First-principles data

- amorphous SiN:H network in which H makes up 20% of the atoms (Si$_{44}$N$_{62}$H$_{26}$ cell), one CO molecule, deepest energy well in a single cell, centered 2.99 Å from the closest atom of the undisturbed matrix, with a closest contact of 2.55 Å between C and H: r2SCAN+rVV10 (remark: not checked against measurements; the glass is a bond-switching model; for the intact gas, which may also react with the glass) solution energy (relative to the free gas, negative if bound) -0.45 eV, vibrational zero-point contribution to the solution energy E$_{sol}$ 0.03 eV
- an extra Zn atom in densified amorphous SiO2, charge 0, mean over cells' lowest sites: r2SCAN+rVV10 on r2SCAN geometries (remark: not checked against measurements; the glass is a bond-switching model) formation energy with μ_Zn = E(bulk Zn) 1.47 eV, E$_{sol}$ vs. isolated Zn atom -0.22 eV
- hexagonal pentatitanium trisilicide [#193], W substitutional on Ti, most stable of the symmetry-inequivalent sites, chemical-potential limits from the pure elements or the onset of spontaneous vacancies, other compounds neglected: optB86b-vdW on r2SCAN geometries (remark: not checked against measurements) solution energy of W under Ti-rich conditions, relative to bulk W 0.54 eV, solution energy of W under Si-rich conditions, relative to bulk W -0.70 eV
- copper interstitial in amorphous Si$_{3}$N$_{4}$, q = +2, midgap Fermi level, mean over the most stable site in each supercell: PBEsol on r2SCAN geometries (remark: not checked against measurements; a learned potential made the glass; the guest binds to a flaw of the glass in some cells) formation energy with μ_Cu = E(bulk Cu) 2.70 eV, E$_{sol}$ vs. isolated Cu atom -1.38 eV
- cubic titanium(III) nitride [#225], Au substitutional on N, rich limits from the elemental reference phases or the onset of spontaneous vacancy formation, neglecting secondary compound phases: PBEsol on r2SCAN geometries (remark: not checked against measurements) solution energy of Au under Ti-rich conditions, relative to bulk Au 5.42 eV, solution energy of Au under N-rich conditions, relative to bulk Au 7.96 eV
- hydrogenated amorphous silicon-carbon alloy (a-SiC:H) with 42 at.% H (model composition Si$_{40}$C$_{44}$H$_{60}$), one NO molecule, deepest energy well in a single cell, centered 2.18 Å from the closest atom of the undisturbed matrix, with a closest contact of 1.96 Å between O and H: PBE0-D3(BJ) on r2SCAN+rVV10 geometries (remark: not checked against measurements; the glass is a bond-switching model; the search can miss sites where the gas takes an electron or reacts) solution energy (relative to the free gas, negative if bound) 0.12 eV
- Ir dissolved interstitially in low-k organosilicate glass (SiCOH) with two CH3 groups for every three Si, q = -1, midgap Fermi level, mean over the most stable site in each supercell: PBEsol on r2SCAN geometries (remark: not checked against measurements; the glass is a bond-switching model) formation energy with μ_Ir = E(bulk Ir) 4.75 eV, E$_{sol}$ vs. isolated Ir atom -3.63 eV
- cubic tantalum(IV) carbide [#225], chlorine trapped by the carbon vacancy, Cl neighbouring 6 Ta and 12 C, vacancy creation included, Cl from HCl precursor giving off H$_{2}$, C removed to its elemental phase: PBEsol on rescaled r2SCAN geometries (remark: not checked against measurements) solution energy without ZPE correction 4.03 eV, energy of dissolution (r2SCAN ZPVE included) 4.04 eV
- cubic zirconium(III) nitride [#225], Na substitutional on Zr, rich limits from the elemental reference phases or the onset of spontaneous vacancy formation, neglecting secondary compound phases: DFT (r2SCAN) (remark: not checked against measurements) solution energy of Na under Zr-rich conditions, relative to bulk Na 1.45 eV, solution energy of Na under N-rich conditions, relative to bulk Na -0.77 eV
- cubic nickel monoaluminide [#221], Li substitutional on Al, rich limits from the elemental reference phases or the onset of spontaneous vacancy formation, neglecting secondary compound phases: RPBE on r2SCAN geometries (remark: not checked against measurements) solution energy of Li under Ni-rich conditions, relative to bulk Li -0.35 eV, solution energy of Li under Al-rich conditions, relative to bulk Li 0.69 eV
- an extra In atom in amorphous Ru50Ta50, relaxed from the largest voids, mean over sites: RPBE on r2SCAN geometries (remark: not checked against measurements; a learned potential made the glass) formation energy with μ_In = E(bulk In) 1.11 eV
- hexagonal tantalum disilicide [#180], Ni substitutional on Si, rich limits from the elemental reference phases or the onset of spontaneous vacancy formation, neglecting secondary compound phases: DFT (r2SCAN) (remark: not checked against measurements) solution energy of Ni under Ta-rich conditions, relative to bulk Ni -0.21 eV, solution energy of Ni under Si-rich conditions, relative to bulk Ni 0.48 eV
- organosilicate glass (SiCOH) with CH3/Si = 2/3 (Si$_{27}$C$_{18}$O$_{45}$H$_{54}$ model), one NH3 molecule, lowest-energy site in one cell, centered 2.11 Å from the nearest atom of the pristine glass, shortest H–H contact 2.22 Å: r2SCAN on r2SCAN+rVV10 geometries (remark: not checked against measurements; the glass is a bond-switching model) solution energy (relative to the free gas, negative if bound) -0.17 eV
- orthorhombic nickel monosilicide [#62], P at an interstitial site, most stable site, P takes a site of Ni and pushes that atom out, P next to 3 Ni and 4 Si, host Ni displaced off the lattice sites, P taken from PH3 with release of H2: r2SCAN+rVV10 on rescaled r2SCAN geometries (remark: not checked against measurements) solution energy without ZPE correction 2.64 eV, energy of dissolution (r2SCAN ZPVE included) 2.46 eV
- cubic molybdenum [#229], one carbon atom captured by a single vacancy, C coordinated by 5 Mo, vacancy formation energy included, C from CH$_{4}$ releasing H$_{2}$: r2SCAN+rVV10 on rescaled r2SCAN geometries (remark: not checked against measurements) solution energy without ZPE correction 4.18 eV, energy of dissolution (r2SCAN ZPVE included) 3.61 eV
- tetragonal dititanium nitride [#136], Si at an interstitial site: DFT (r2SCAN) (remark: not checked against measurements; a lower, disordered structure isn't counted; it pushes an atom of N off its site) heat of solution of Si from bulk silicon 3.05 eV